First-principles data

crystal & symmetry & case & method & result \\
\hline
YLuSe2F2 & No. 166 & (11-20) surface plane, thickness t = 6.1 Å & PBE & calculated direct band gap 1.956 eV \\
Li2ReCl6 & - & neutral Re-on-Li antisite in a sheet, 36-atom cell & PBE & conduction band minimum below the vacuum level 5.15 eV \\
TiSSe & No. 156 & nanosheet, 2-layer-thick film & LDA & near-Fermi-level density of states (DOS, window half-width ≈ 0.2 eV) 0.262 states/eV per atom \\
L12 Au3Ag & - & (111) surface plane, thickness t = 9.4 Å & r2SCAN & work function Φ 4.93 eV \\
Ag4SeTe & No. 7 & (010) surface plane, thickness t = 8.7 Å & LDA & IP 5.11 eV \\
Li2HfO3 (lithium hafnate) & No. 15 & (010) surface plane, thickness t = 4.5 Å & HSE06@PBE & IP 5.92 eV \\
HfTi2TaNb2N6 & No. 25 & - & PBE & calculated E_gap 0.00 eV \\
SnGe3 & P-3m1 & (10-10) surface, 10.8 Å film, hydrogen-capped & r2SCAN & calculated direct band gap 0.516 eV \\